amorphous Al2O3 with 7.2 OH per 100 Å² of surface, MoO2Cl2 adsorbed on a full inhibitor layer of methanesulfonic acid (bound by MeSO3H + OH* → CH3SO3* + H2O; 3.6 per nm²), at a gas pressure of 10 Pa, in a 1.11 nm² simulation cell; transition-state theory on rev-vdW-DF2//r2SCAN+rVV10 (remark: not checked against measurements; one patch of a glass that a learned potential made; the slab has a lower form; with estimated vibrations); log10 of the equilibrium fractional coverage by the intact molecule, ignoring reactions (400 °C): -9.1
amorphous Ta2O5 with 4.7 OH per 100 Å² of surface, HfCl4 adsorbed on a full inhibitor layer of butylphosphonic acid (bound by BuPO3H2 + OH* → PC4H10O3* + H2O; 4.7 per nm²), less one molecule per cell,, at a gas pressure of 10 Pa, in a 1.27 nm² simulation cell; transition-state theory on rev-vdW-DF2//r2SCAN+rVV10 (remark: not checked against measurements; one patch of a glass that a learned potential made; the reference layer relaxed to a lower form; the slab has a lower form; with estimated vibrations); log10 of the equilibrium fractional coverage by the intact molecule, ignoring reactions (250 °C): -0.5
bare Ru(0001), RuO4 adsorbed, 1.01 nm² cell, gas at 10 Pa; transition-state theory on rev-vdW-DF2//r2SCAN+rVV10 (remark: this method missed its lab check on desorption; a lower, reacted state exists); log10 of the equilibrium fractional coverage by the intact molecule, ignoring reactions (250 °C): 0.0
amorphous SiO2 with 4.1 OH per 100 Å² of surface, tricarbonyl(trimethylenemethane)ruthenium adsorbed on a full inhibitor layer of CF3COOH (bound by CF3COOH + OH* → C2O2F3* + H2O; 3.4 per nm²), at a gas pressure of 10 Pa, in a 1.45 nm² simulation cell; transition-state theory on optB88-vdW//r2SCAN+rVV10 (remark: not checked against measurements; one patch of a glass that a learned potential made; the slab has a lower form; with estimated vibrations); log10 of the equilibrium fractional coverage by the intact molecule, ignoring reactions (250 °C): -7.0
bare TiC(100), butanethiol adsorbed, 1.21 nm² cell, gas at 10 Pa; transition-state theory on rev-vdW-DF2//r2SCAN+rVV10 (remark: not checked against measurements); log10 of the equilibrium fractional coverage by the intact molecule, ignoring reactions (250 °C): -4.9
amorphous Si3N4 with surface densities of 4.3 NH2 and 4.3 NH per nm², butanoic acid adsorbed, at a gas pressure of 10 Pa, in a 1.16 nm² simulation cell; transition-state theory on rev-vdW-DF2//r2SCAN+rVV10 (remark: not checked against measurements; one patch of a glass that a learned potential made; the slab has a lower form); log10 of the equilibrium fractional coverage by the intact molecule, ignoring reactions (250 °C): -4.6
TiN (100), bare, tricarbonyl(trimethylenemethane)ruthenium adsorbed on a full inhibitor layer of butanethiol (bound by BuSH → C4H9S* + ½ H2; 5.6 per nm²), at a gas pressure of 10 Pa, in a 1.78 nm² simulation cell; transition-state theory on rev-vdW-DF2//r2SCAN+rVV10 (remark: not checked against measurements; its electronic state is in doubt; the reference layer relaxed to a lower form; with estimated vibrations); log10 of the equilibrium fractional coverage by the intact molecule, ignoring reactions (250 °C): -12.1
hydroxylated monoclinic ZrO2(-111), with 4.5 bridging OH per nm², bis(ethylbenzene)molybdenum adsorbed, 1.33 nm² cell, gas at 10 Pa; transition-state theory on ωB97M-V//r2SCAN+rVV10 (remark: not checked against measurements); log10 of the equilibrium fractional coverage by the intact molecule, ignoring reactions (250 °C): -2.8
amorphous HfO2 surface with 6.7 F atoms per nm², MoF6 adsorbed, at a gas pressure of 10 Pa, in a 1.19 nm² simulation cell; transition-state theory on r2SCAN+rVV10 (remark: not checked against measurements; includes a rearrangement of the surface; one patch of a glass that a learned potential made; the slab has a lower form); log10 of the equilibrium fractional coverage by the intact molecule, ignoring reactions (250 °C): 0.0
clean W(110), tricarbonyl(cycloheptatriene)molybdenum adsorbed on a full inhibitor layer of acetylacetone (enol) (bound by Hacac → C5H7O2* + ½ H2; 2.7 per nm²), at a gas pressure of 10 Pa, in a 1.48 nm² simulation cell; transition-state theory on optB88-vdW//r2SCAN+rVV10 (remark: not checked against measurements; with estimated vibrations); log10 of the equilibrium fractional coverage by the intact molecule, ignoring reactions (250 °C): -7.6
clean Mo(110), tricarbonyl(trimethylenemethane)ruthenium adsorbed on a full inhibitor layer of (dimethylamino)trimethylsilane (bound by SiMe3(NMe2) → SiC5H14N* + ½ H2; 2.0 per nm²), at a gas pressure of 10 Pa, in a 1.54 nm² simulation cell; transition-state theory on r2SCAN+rVV10 (remark: not checked against measurements; it binds more strongly between the inhibitors; its electronic state is in doubt; with estimated vibrations); log10 of the equilibrium fractional coverage by the intact molecule, ignoring reactions (250 °C): -11.2
a-WO3 surface (4.1 OH nm⁻²) representing the native oxide of tungsten, dimethylbis(methylcyclopentadienyl)hafnium adsorbed, at a gas pressure of 10 Pa, in a 1.46 nm² simulation cell; transition-state theory on HSE06-D3(BJ)//r2SCAN+rVV10 (remark: not checked against measurements; one patch of a glass that a learned potential made); log10 of the equilibrium fractional coverage by the intact molecule, ignoring reactions (250 °C): -5.6
clean Cu(111), butyltrihydroxysilane adsorbed, at a gas pressure of 10 Pa, in a 0.88 nm² simulation cell; transition-state theory on optB88-vdW//r2SCAN+rVV10 (remark: not checked against measurements; crowded by its periodic images); log10 of the equilibrium fractional coverage by the intact molecule, ignoring reactions (250 °C): -4.8
amorphous TiO2 with 4.1 OH per nm², dichlorobis(cyclopentadienyl)hafnium adsorbed, 1.46 nm² cell, gas at 10 Pa; transition-state theory on optB88-vdW//r2SCAN+rVV10 (remark: not checked against measurements; one patch of a glass that a learned potential made); log10 of the equilibrium fractional coverage by the intact molecule, ignoring reactions (250 °C): -1.7